DFT results

1. La4Zn2O in I4/mmm: HSE bulk modulus B 57 GPa
2. Pb2CdSnTe4 in R3m, under uniaxial strain of -1% in the [0001] direction: SevenNet-l3i5 (machine-learned potential) lowest zone-center optical phonon frequency (negative if imaginary) 24.76 cm^-1
3. L21 NbCo2Al, under +1.5% shear between [001] and [110]: r2SCAN+rVV10 magnetic moment per atom 0.5 μ_B/atom; vs measured: unstrained NbCo2Al (L2_1, Fm-3m): saturation moment per atom = 0.338 μB
4. Cu2Ga2Se3S in C2, P = 1 GPa: GGA-PBEsol atomic volume 20 A^3/atom
5. Cr2In in I4/mmm: HSE theoretical bandgap energy 0.0 eV
6. SnPtSe4 in Imma: r²SCAN unit cell dimension a 7.501 Å, cell parameter along the b axis 7.697 Å, c lattice constant 10.63 Å, ρ 6.816 g/cm3, mean distance to the closest neighbouring atom 2.554 Å
7. Au5Ag in P-62m: GGA-PBEsol mean density of states in a window of roughly ±0.2 eV centred on E_F 0.292 states/eV per atom, direction-averaged Drude plasma frequency 8.251 eV, ab-plane unscreened plasma frequency 8.229 eV, Drude ħω_p (c-axis component) 8.295 eV, product of resistivity and electron mean free path, averaged over directions 8.916 10⁻¹⁶ Ω m², resistivity–mean free path product in the basal plane 8.857 10⁻¹⁶ Ω m²
8. ScTi2Zn6 in P6/mmm: r²SCAN enthalpy of formation -0.3 eV/atom
9. KRbMg3GeP4 in P2: r²SCAN atomic volume 25 A^3/atom
10. ordered Hf0.5Ti0.5Au in P4mm, P = 7.5 GPa: GGA-PBEsol mean density of states in a window of roughly ±0.2 eV centred on E_F 0.492 states/eV per atom, average electron speed at the Fermi level 4.510 10⁵ m/s
11. TaTiCrRu in P4mm: MACE-MPA-0 (machine-learned potential) atomic volume 15 A^3/atom
12. AlAu2Cu9 in P-3m1: HSE theoretical bandgap energy 0.0 eV